{"formula": "Bi2 La4 S9", "sg": "Pnma", "case": "La_{i} center, in the growth that favours it most", "xc": "r2SCAN+rVV10 with HSE06 band edges", "remark": "further charges may be stable", "formation energy (EF = Eg/2) [eV]": 2.69}
{"formula": "Au1 Ga1 S2", "sg": "Cc", "case": "Au_{i} center, in the growth that favours it most", "xc": "r2SCAN with HSE06 band edges", "formation energy (EF = Eg/2) [eV]": 1.71}
{"formula": "S3 Sn1 Sr1", "sg": "Pnma", "case": "Sn_{i} center", "xc": "r2SCAN with HSE06 band edges", "remark": "further charges may be stable", "transition level (+3/+4) above Ev [eV]": 0.35, "transition level (+3/+4) below Ec [eV]": 1.25, "triple donor level (+2/+3) above Ev [eV]": 0.41, "triple donor level (+2/+3) below Ec [eV]": 1.20, "double donor level (+1/+2) above Ev [eV]": 1.24, "double donor level (+1/+2) below Ec [eV]": 0.37}
{"formula": "Ba3 S2 Te1", "sg": "P-3m1", "case": "(10-10) surface plane, outermost layer Ba (out of BaS), subsurface S (out of BaS) and BaTe, from the bulk band edges", "xc": "r2SCAN+rVV10", "electron affinity [eV]": 0.7}
{"formula": "A-lanthanum oxide", "case": "N_{O} center", "xc": "DFT-r2SCAN", "remark": "the host may rearrange around N_O(+5); N_O(+5) may not be converged; N_O(+4) may not be converged", "transition level (+4/+5) above Ev [eV]": 0.30}
{"formula": "calcium pyrovanadate", "sg": "C2/m", "case": "(010) surface plane, outermost layer Ca, subsurface 2 O, from the bulk band edges", "xc": "DFT-r2SCAN", "electron affinity [eV]": 2.4}
{"formula": "Ca2 Cl1 O4 V1", "sg": "Pbcm", "case": "S_{Cl} center", "xc": "r2SCAN with HSE06 band edges", "triple donor level (+2/+3) above Ev [eV]": 0.71, "triple donor level (+2/+3) below Ec [eV]": 4.22, "double donor level (+1/+2) above Ev [eV]": 1.06, "double donor level (+1/+2) below Ec [eV]": 3.87, "donor level (0/+1) above Ev [eV]": 1.75, "donor ionization energy (0/+1) [eV]": 3.19}
{"formula": "Ge5 Si11", "sg": "P1", "case": "(001) surface plane, outermost layer a half-occupied layer of Ge, subsurface Si, Ge and Si, from the bulk band edges", "xc": "DFT-r2SCAN", "electron affinity [eV]": 4.2}
{"formula": "Ag2PdF6", "sg": "P42/mnm", "case": "(101) surface, ending in AgF over F, from the bulk band edges", "xc": "DFT-HSE06", "ionization potential (IP) [eV]": 7.6}
{"formula": "In6 O12 W1", "sg": "R-3", "case": "In_{W} center", "xc": "r2SCAN with HSE06 band edges", "remark": "further charges may be stable", "donor level (0/+1) above Ev [eV]": 0.69, "donor ionization energy (0/+1) [eV]": 3.01, "transition level (−3/0) above Ev [eV]": 1.50, "transition level (−3/0) below Ec [eV]": 2.20}
{"formula": "Sr2SnS4", "sg": "Ama2", "case": "Sn on Sr's site, site 4b at 0.25 0.19 0.46", "xc": "r2SCAN+rVV10 with HSE06 band edges", "remark": "further charges may be stable", "double donor level (+1/+2) above Ev [eV]": 0.86, "double donor level (+1/+2) below Ec [eV]": 2.75, "donor level (0/+1) above Ev [eV]": 0.90, "donor ionization energy (0/+1) [eV]": 2.71}
{"formula": "F2 O1 Pt1", "sg": "Pca21", "case": "O_{F} center, site 4a at 0.16 0.73 0.17", "xc": "r2SCAN+rVV10 with HSE06 band edges", "remark": "further charges may be stable", "acceptor ionization energy (−1/0) [eV]": 1.93, "acceptor level (−1/0) below Ec [eV]": 0.49}
{"formula": "Al3 N4 Y1", "sg": "Cm", "case": "Mg_{Al} center, site 2a at 0.75 0 0.41, in the growth that favours it most", "xc": "r2SCAN with HSE06 band edges", "remark": "further charges may be stable", "charge-state +1 formation energy (EF at the VB maximum) [eV]": 0.15, "charge-state -1 formation energy (EF at the VB maximum) [eV]": 1.97}
{"formula": "rutile germanium dioxide", "case": "(H_{i} + Sb_{Ge}) complex", "xc": "PBE0", "pairing energy for (Sb_{Ge}-H_{i})^•• from Sb_{Ge}^• + H_{i}^• (> 0 is attractive) [eV]": -0.51}
{"formula": "α-alumina", "case": "(v_{O} + Si_{Al}) complex", "xc": "PBE0", "remark": "Si_Al–v_O can rearrange into a lower defect; some electrons of Si_Al(-2) may be the host's own", "pairing energy for (Si_{Al}-v_{O})′′ from Si_{Al}′′ + v_{O}^× (> 0 is attractive) [eV]": 2.60}
{"formula": "YP0.25Cr0.75O4", "sg": "I4122", "case": "statistically disordered mixed crystal", "xc": "DFT-HSE06", "calculated electronic band gap [eV]": 2.1}
{"formula": "corundum-type Mg4Ta2O9", "sg": "P-3c1", "case": "F_{O} center, site 6f at 0.29 0 0.25, in the growth that favours it most", "xc": "r2SCAN with HSE06 band edges", "charge-state +1 formation energy (EF at the VB maximum) [eV]": -3.57, "charge-state 0 formation energy (EF at the VB maximum) [eV]": 1.23, "charge-state -1 formation energy (EF at the VB maximum) [eV]": 7.16}
{"formula": "Au1 F1 O1", "sg": "R-3", "case": "v_{O} center", "xc": "DFT-HSE06", "remark": "further charges may be stable", "acceptor ionization energy (−1/0) [eV]": 2.77, "acceptor level (−1/0) below Ec [eV]": 0.46}
{"formula": "Ga2 Ge1 Na2 O6", "sg": "C2/m", "case": "Na_{Ga} center, in the growth that favours it most", "xc": "r2SCAN with HSE06 band edges", "remark": "further charges may be stable", "formation energy (EF = Eg/2) [eV]": 2.32}
{"formula": "Tl2SiS3", "sg": "P-1", "case": "self-trapped hole", "xc": "r2SCAN+rVV10", "polaron binding energy [eV]": 0.06, "level energy relative to the VBM (E − E_VBM) [eV]": 0.73, "lattice distortion energy [eV]": 0.67}
{"formula": "F6 Rh1 Sc1", "sg": "R-3", "case": "Zn_{Sc} center", "xc": "r2SCAN with HSE06 band edges", "remark": "further charges may be stable", "number of singly occupied orbitals in the 0 charge state": 1, "number of singly occupied orbitals in the -1 charge state": 0.00}
{"formula": "Ag3 Nb1 S4", "sg": "P-43m", "case": "Ag_{Nb} center", "xc": "DFT-HSE06", "remark": "further charges may be stable", "triple acceptor level (−3/−2) above Ev [eV]": 2.45, "triple acceptor level (−3/−2) below Ec [eV]": 0.11}
{"formula": "Cu2In2Se3S", "sg": "C2", "case": "(110) surface, ending in Cu over Se, from the bulk band edges", "xc": "DFT-r2SCAN", "electron affinity [eV]": 5.0}
{"formula": "Se6 Ti2 V1", "sg": "C2/m", "xc": "r2SCAN+rVV10", "magnetization M [μB/atom]": 0.0}